Calculated properties

MgPd5As in P4/mmm / r2SCAN / real dielectric function ε<sub>1</sub>(633 nm) -7.5 / imaginary part of the relative permittivity at 633 nm 24
Sc<sub>2</sub>Pt<sub>12</sub>Ge<sub>7</sub> in No. 174 / r2SCAN / bulk resistivity times mean free path along the axis where the product is largest 34.1 ×10⁻¹⁶ Ω m²
EuHfSi2O7 in C2 / r2SCAN / stiffness matrix element C<sub>46</sub> 25.8 GPa
Fe<sub>10</sub>OF<sub>19</sub> in No. 38 / r2SCAN+U / nearest-neighbour Fe–O distance 1.82 Å / nearest-neighbour Fe–F distance 1.99 Å
K2Zn2BiAs in P-6m2 / HSE06 / computed band gap including spin-orbit coupling 0.00 eV
C<sub>14</sub>H<sub>30</sub>CoN<sub>2</sub>O<sub>16</sub> in No. 2 / r2SCAN+U+rVV10 / total magnetic moment per atom 0.0 μ_B/atom
Sr<sub>2</sub>MgIr<sub>2</sub>Ga in No. 72 / r2SCAN / E<sub>f</sub> -0.4 eV per atom
LiMoBr<sub>6</sub> in No. 12 / r2SCAN+U+rVV10 / ⟨q<sub>Bader</sub>⟩(Li) 0.91 e / ⟨q<sub>Bader</sub>⟩(Mo) 1.80 e / ⟨q<sub>Bader</sub>⟩(Br) -0.45 e
TaMo<sub>3</sub>Ga<sub>2</sub>C<sub>2</sub> in No. 156 / r2SCAN / unscreened free-electron (Drude) plasma energy 4.65 eV / minimum principal-axis bare plasma energy ħω_p,min 2.57 eV / lowest plasmon frequency 22.38 eV / solar absorptivity of the opaque material 43 % / daylight transmittance of a 10 nm film 30 % / width of the photon-energy range with hyperbolic dispersion 0.00 eV
Cu<sub>3</sub>Ag in No. 12 / r2SCAN / Cu 3d PDOS at E<sub>F</sub> (states/eV/Cu atom) 0.095 / Ag 4d PDOS at E<sub>F</sub> (states/eV/Ag atom) 0.052
CsThBS<sub>4</sub> in No. 11 / r2SCAN+rVV10 / electron effective mass m* 2.60 m0
C<sub>14</sub>H<sub>16</sub>N<sub>6</sub>NiO<sub>4</sub>S<sub>2</sub> in No. 2 / r2SCAN+rVV10 / N<sub>V</sub> (300 K) 7e+20 cm^-3 / VB1–VB2 splitting in the spin channel of the VBM 0.09 eV / depth of the opposite-spin valence-band top below the VBM 0.07 eV
Tl<sub>4</sub>AtCl<sub>3</sub> in No. 65 / r2SCAN+rVV10 shifted to the HSE06 gap / n<sub>a</sub>(589 nm) 2.41 / RI at 589 nm (along b) 2.39 / refractive index at 589 nm for light polarized along c 2.40
SrZnCl<sub>4</sub> in No. 88 / r2SCAN+rVV10 / mean Sr Bader volume 18.3 Å3 / mean Zn Bader volume 11.7 Å3 / mean Cl Bader volume 29.8 Å3
Rb2KMnO4 in Imm2 / r2SCAN+U shifted to the HSE06 gap / absorption threshold for vertical transitions at α = 1 μm⁻¹ 3.70 eV / computed onset energy in excess of the band gap E<sub>g</sub> 0.09 eV / absorption threshold for vertical transitions at α = 10 μm⁻¹ 3.98 eV / direct-transition absorption coefficient α(589 nm) 0.00 per μm / ideal solar cell efficiency η (thickness L = 0.5 μm, direct absorption) 0.5 %
Mn3In2Br8 in C2/m / HSE06 / computed lowest direct bandgap 3.80 eV
C<sub>11</sub>H<sub>18</sub>N<sub>6</sub> in No. 2 / r2SCAN+rVV10 / volume 8 Å³/atom
La<sub>2</sub>Ir<sub>3</sub>AgSn<sub>4</sub> in No. 115 / r2SCAN / abs. cross section per particle volume (small sphere in water, 400–700 nm) 22 μm²/μm³ / abs. cross section per particle volume (small sphere in water, 700–1350 nm) 7.2 μm²/μm³
In<sub>7</sub>Te in No. 225 / r2SCAN / unscreened free-electron (Drude) plasma energy 5.66 eV / lowest plasmon frequency 11.51 eV / −ε<sub>1</sub>/ε<sub>2</sub> at 633 nm 0.72 / solar absorptivity of the opaque material 22 % / daylight transmittance of a 10 nm film 13 % / mean imaginary part of the interband dielectric function from 800 to 2500 nm 77
Sr<sub>6</sub>N<sub>3</sub>HI<sub>2</sub> in No. 164 / r2SCAN+rVV10 / hole effective mass m<sub>h</sub>* in the (001) plane 9.6 m0
FeCo14Ir in Amm2 / r2SCAN / V<sub>zz</sub> at the Fe nucleus -2.59 ×10²¹ V/m² / (V<sub>xx</sub> − V<sub>yy</sub>)/V<sub>zz</sub> at the Fe site 0.56
Hf<sub>2</sub>RhCu in No. 123 / r2SCAN / DOS at E<sub>F</sub> 0.98 per eV per atom
BaCo2O4 in Pmmn / r2SCAN+U / hole effective mass along a 2.8 m0 / c-axis hole effective mass 3.5 m0 / b-axis hole mass m<sub>h</sub>,b 3.8 m0
RbSnIO<sub>6</sub> in No. 182 / r2SCAN / mean Rb Bader volume 27.3 Å3 / mean Sn Bader volume 10.4 Å3 / mean I Bader volume 8.7 Å3 / mean O Bader volume 16.4 Å3